Simulation summary

Calculations on Zn₂P₂O₇ (C2/c, No. 15) with r2SCAN (remark: without LO-TO splitting) yield a highest phonon wavenumber at q = 0 (without LO–TO splitting) of 1221 cm-1.

Calculations on MnLi5 (Cmmm) with AM05 (remark: not the ground state) yield a net magnetization of 0.69 μ_B/atom.